Formula, Case, Method, Remark, Φ (with adsorbate) [eV]
(2×2)-O_fcc/Ir(111) at θ_O = 0.25, "reacted SiMe3(NMe2) (split into C4H12NSi (on Ir and O) and CH3 (on O)), adsorbed at an areal density of 0.98/nm²", r²SCAN on r²SCAN+rVV10 geometries, other products may be lower, 3.77
bare Ru(0001) surface, "intact adsorbed HBr, adsorbed at an areal density of 0.99/nm²", r²SCAN on r²SCAN+rVV10 geometries, "at best metastable, as a reacted form is lower", 4.49
"TiN(111), with a full layer of O in the places of the next N, and H on one O in three", "reacted Cl2 (split into 2 × Cl (on Ti)), coverage 1.08 per nm²", r²SCAN on r²SCAN+rVV10 geometries, an idealized termination; other products may be lower, 4.93
Mo(110)-(2×1) with 0.5 ML of O in threefold hollow sites, "reacted MoCl5 (split into Cl4Mo (on Mo and O) and Cl (on Mo)), adsorbed at an areal density of 0.89/nm²", r²SCAN on r²SCAN+rVV10 geometries, other products may be lower, 5.85